{"compound": "diamond cubic Si", "space_group": "Fd3̄m, no. 227", "system": "substitutional Te, charge 0, atom: Te with 4 Si at 2.64 to 2.68 Å, part of the defect", "method": "r2SCAN ΔSCF", "remark": "such values missed their lab check, which had only other elements; one k-point can split like atoms by about 0.3 eV", "initial-state contribution to the Te 3d core-level shift relative to substitutional Te on the Si site in charge state +2 [eV]": -1.06}